First-principles data

Pd<sub>2</sub>PtNi<sub>3</sub>Ge<sub>2</sub>Si (Pm, No. 6) / PET-OMat-S (machine-learned potential) / transverse speed of sound in a polycrystal 2.114 km/s / elastic Debye temperature 296.7 K
KTlAg<sub>6</sub>Se<sub>4</sub> (Cm, No. 8) / MACE-MPA-0 (machine-learned potential) / transverse speed of sound in a polycrystal 1.117 km/s / elastic Debye temperature 127.9 K
Li<sub>4</sub>ZnCd<sub>3</sub>P<sub>4</sub> (P-43m, No. 215) / PET-OMAD-S+D3(BJ) (machine-learned potential) / transverse speed of sound in a polycrystal 3.068 km/s / elastic Debye temperature 396.2 K
Cu<sub>3</sub>PtAl<sub>12</sub> (Im-3m, No. 229) / EAM (force field) / transverse speed of sound in a polycrystal 2.972 km/s / elastic Debye temperature 396.6 K
ordered Al<sub>0.5</sub>Ga<sub>0.5</sub>P (P-4m2, No. 115) / GFN1-xTB (tight binding) / transverse speed of sound in a polycrystal 3.533 km/s / elastic Debye temperature 418.2 K
Rb<sub>4</sub>MoSe<sub>3</sub>S (R3m, No. 160) / PET-OMat-S (machine-learned potential) / transverse speed of sound in a polycrystal 1.366 km/s / elastic Debye temperature 135.2 K
Cu<sub>2</sub>InGaW<sub>4</sub>O<sub>16</sub> (C2, No. 5) / CHGNet 0.3.0 (machine-learned potential) / transverse speed of sound in a polycrystal 2.104 km/s / elastic Debye temperature 309.2 K
ordered BaI<sub>1.75</sub>Cl<sub>0.25</sub> (Pm, No. 6) / r2SCAN / transverse speed of sound in a polycrystal 1.255 km/s / elastic Debye temperature 121.2 K